Computed values

When Na2GeBr3Cl2I (Cm) is calculated with PET-OMat-S (machine-learned potential), the cell volume per atom is 33.0 Å³/atom.
When OsMnBaO6 (P312) (-1.5% biaxial strain in the (0001) plane) is calculated with r2SCAN-L, the net magnetization is 0.56 μB/atom.
We ran EAM (force field) on Al2Ni5Cu (I4/mmm) and found that its cell volume per atom is 12.2 Å³/atom.
We ran HISS+SOC on CuAgIr4 (Amm2) (+1.2% uniaxial strain along [010]) and found that its calculated energy gap is 0.00 eV.
We ran optPBE-vdW on SeTe (C2/m) (+2% biaxial strain in the (001) plane) and found that its mean density of states in a window of roughly ±0.2 eV centred on E_F is 0.371 states/eV per atom, its avg. Fermi velocity v_F is 6.994 10⁵ m/s, its energy relative to the unstrained structure is 3.766 meV per atom and its average in-plane stress (σ_xx + σ_yy)/2 (tensile > 0) is 0.886 GPa.
We ran TASK on MgRb2GeS4 (I-42m) and found that its direction-averaged hole mass m_h (harmonic mean) is 0.977 m0.
We ran TASK on MoSbF6 (R-3) and found that its largest on-site spin moment is 2.720 Bohr magnetons.
When SnNa2Br4 (Cmmm) is calculated with WC (remark: doubtful), the direction-averaged hole mass m_h (harmonic mean) is 1.361 m0.